{"formula": "SiHN(CH₃)₂* → N(CH₃)₂* + SiH* on the Si-terminated C49-TiSi₂(021) surface (a < c < b)", "xc": "optB88-vdW//rev-vdW-DF2", "remark": "the same calculation in rev-vdW-DF2 missed its lab check", "activation energy from the adsorbed reactant [eV]": 0.25}
{"formula": "MoOI₃* dissociation to MoOI₂* + I* on Si/Mo(110) with 14.3 Si atoms/nm²", "case": "A = 1.12 nm²", "xc": "RPBE//rev-vdW-DF2", "activation energy from the adsorbed reactant [eV]": 0.41, "ETS(covered) − ETS(clean), both relative to the gas phase [eV]": 3.52}
{"formula": "reaction Ta((CH3)3CN)(N(CH3)2)3* → Ta(CH3C(CH2)(CH3)N)(N(CH3)2)3* + H* on Si-terminated TaSi2(10-12)", "xc": "optB88-vdW//rev-vdW-DF2", "remark": "the same calculation in rev-vdW-DF2 missed its lab check", "activation energy from the adsorbed reactant [eV]": 1.60, "Ea,app (from the gas-phase reactant) [eV]": -0.80}
{"formula": "the reaction CH3C(O)CHCHCHCH* → CH2C(O)CHCHCHCH* + H* on Ir(211)", "xc": "r2SCAN+rVV10//rev-vdW-DF2", "remark": "the same calculation in rev-vdW-DF2 missed its lab check", "activation energy from the adsorbed reactant [eV]": 0.32}
{"formula": "the reaction CH3CHC* → CH2CHC* + H* on N/Ti-terminated TiN(100)", "xc": "optB88-vdW//rev-vdW-DF2", "remark": "the same calculation in rev-vdW-DF2 missed its lab check", "activation energy from the adsorbed reactant [eV]": 1.27}
{"formula": "the reaction C2H6* → 2 CH3* on Ru(10-15)", "xc": "RPBE//rev-vdW-DF2", "remark": "the reactant is unbound in this method, so this means little", "activation energy from the adsorbed reactant [eV]": 1.69}
{"formula": "CHNH₂(ads) → CNH₂(ads) + H(ads) on Si-terminated NiSi₂(111)", "xc": "rev-vdW-DF2", "remark": "this method missed its lab check", "activation energy from the adsorbed reactant [eV]": 1.48}
{"formula": "HCO(ads) → CO(ads) + H(ads) on CoAl(110) with mixed Al/Co termination", "xc": "r2SCAN+rVV10//rev-vdW-DF2", "remark": "the same calculation in rev-vdW-DF2 missed its lab check; the saddle is mainly another motion than the bond's breaking; the slab's lower magnetic state isn't used", "activation energy from the adsorbed reactant [eV]": 0.78}
{"formula": "SiH₂Cl(ads) → SiH₂(ads) + Cl(ads) on Si-terminated CoSi₂(111)", "xc": "optB88-vdW//rev-vdW-DF2", "remark": "the same calculation in rev-vdW-DF2 missed its lab check", "activation energy from the adsorbed reactant [eV]": 0.26}
{"formula": "the reaction N2H4* → NH2NH* + H* on Rh(111) precovered with 4.0 NH per nm²", "case": "1.01 nm² cell", "xc": "RPBE//rev-vdW-DF2", "activation energy from the adsorbed reactant [eV]": 1.08, "reverse barrier referenced to the products adsorbed separately [eV]": 0.99, "ETS(covered) − ETS(clean), both relative to the gas phase [eV]": 0.39}
{"formula": "the reaction SiH2I* → SiHI* + H* on Si-terminated MnP-type RhSi(011) (axes b < a < c)", "xc": "RPBE//rev-vdW-DF2", "activation energy from the adsorbed reactant [eV]": 0.40}
{"formula": "CH₂CHCH₂(ads) → CH₂CCH₂(ads) + H(ads) on the Cu(111) surface", "xc": "RPBE//rev-vdW-DF2", "activation energy from the adsorbed reactant [eV]": 1.72}
{"formula": "dissociation of adsorbed MoOI₄ into adsorbed MoI₄ and O on Mo/Si-terminated tetragonal MoSi₂(110)", "xc": "r2SCAN+rVV10//rev-vdW-DF2", "remark": "the same calculation in rev-vdW-DF2 missed its lab check", "activation energy from the adsorbed reactant [eV]": 0.62, "Ea,app (from the gas-phase reactant) [eV]": -6.19}
{"formula": "the reaction Ta(NH2)F3* → Ta(NH2)F2* + F* on N-terminated ε-TaN(10-11)", "xc": "rev-vdW-DF2", "remark": "this method missed its lab check", "activation energy from the adsorbed reactant [eV]": 0.63}
{"formula": "the reaction Ru(C2H5)F4* → Ru(C2H4)F4* + H* on Al-terminated RuAl(100)", "xc": "optB88-vdW//rev-vdW-DF2", "remark": "the same calculation in rev-vdW-DF2 missed its lab check", "activation energy from the adsorbed reactant [eV]": 2.31}
{"formula": "the reaction CHC* → CH* + C* on Al/Ir-terminated IrAl(110)", "xc": "rev-vdW-DF2", "remark": "this method missed its lab check", "activation energy from the adsorbed reactant [eV]": 2.07}
{"formula": "reaction Al(C₂H₅)₂Br(a) → Al(C₂H₅)₂(a) + Br(a) on Al-terminated γ-TiAl(110)", "xc": "r2SCAN+rVV10//rev-vdW-DF2", "remark": "the same calculation in rev-vdW-DF2 missed its lab check; the slab's lower magnetic state isn't used; a reactant or product has no intact minimum; further bonds break past the saddle", "activation energy from the adsorbed reactant [eV]": 0.16, "Ea,app (from the gas-phase reactant) [eV]": -1.52}
{"formula": "COOH* → CO* + OH* on Al-terminated Al₃Ta(110)", "xc": "r2SCAN+rVV10//rev-vdW-DF2", "remark": "the same calculation in rev-vdW-DF2 missed its lab check", "activation energy from the adsorbed reactant [eV]": 0.64}
{"formula": "reaction SiN(CH3)2* → N(CH3)2* + Si* on Si-terminated TiSi(210) (axes b < c < a)", "xc": "rev-vdW-DF2", "remark": "this method missed its lab check", "activation energy from the adsorbed reactant [eV]": 0.83}
{"formula": "TiF₂(ads) → TiF(ads) + F(ads) on Al-terminated Al₃Ti(110)", "xc": "r2SCAN+rVV10//rev-vdW-DF2", "remark": "the same calculation in rev-vdW-DF2 missed its lab check", "activation energy from the adsorbed reactant [eV]": 0.98}
{"formula": "surface reaction CH₃CHC* → CH₂CHC* + H* on the Ni-terminated δ-Ni₂Si(100) surface (axes b < a < c)", "xc": "r2SCAN+rVV10//rev-vdW-DF2", "remark": "the same calculation in rev-vdW-DF2 missed its lab check", "activation energy from the adsorbed reactant [eV]": 0.90}
{"formula": "reaction Ru(EtCp)2* → Ru(EtCp)* + (EtCp)* on Ru/Si-terminated CsCl-type RuSi(110)", "xc": "rev-vdW-DF2", "remark": "this method missed its lab check; the saddle is mainly another motion than the bond's breaking", "activation energy from the adsorbed reactant [eV]": 2.07, "Ea,app (from the gas-phase reactant) [eV]": 1.16}
{"formula": "the reaction NH3* → NH2* + H* on Co(0001)", "xc": "rev-vdW-DF2", "remark": "this method missed its lab check", "activation energy from the adsorbed reactant [eV]": 1.14, "Ea,app (from the gas-phase reactant) [eV]": 0.23}
{"formula": "SiH₂* → SiH* + H* on the Sc/Si-terminated ScSi(010) surface (lattice constants c < a < b)", "xc": "RPBE//rev-vdW-DF2", "remark": "the program warned about an electronic state; the barrier may be too low, as DFT didn't follow the whole path", "activation energy from the adsorbed reactant [eV]": 0.22}